Simulation summary

We ran PBE0-D3(BJ)//ωB97X-D3(BJ) on the EI fragmentation Ni(CO)3(NH3) + e⁻ → [CO]⁺ + Ni(CO)2(NH3) + 2e⁻ (gas phase) (remark: not checked against measurements) and found that its 0 K thermochemical threshold energy is 15.11 eV.
We ran CCSD(T)//ωB97X-D3(BJ) on the gas-phase ion-pair formation e⁻ + BMe(OMe) → B(OMe)⁺ + CH3⁻ + e⁻ (remark: not checked against measurements) and found that its 0 K thermochemical threshold energy is 11.27 eV.
When the gas-phase ion-pair formation e⁻ + TaMeCl2 → TaMeCl⁺ + Cl⁻ + e⁻ is calculated with ωB97M-V//ωB97X-D3(BJ) (remark: not checked against measurements; a ground state's spin is unsure), the 0 K thermochemical threshold energy is 8.54 eV.
We ran B2GP-PLYP-D3(BJ)//ωB97X-D3(BJ) on the gas-phase DEA channel TaF5(thf) + e⁻ → TaF4(thf)⁻ (weakly bound fragment complex) + F (thf: tetrahydrofuran) (remark: not checked against measurements) and found that its 0 K thermochemical threshold energy is 5.19 eV.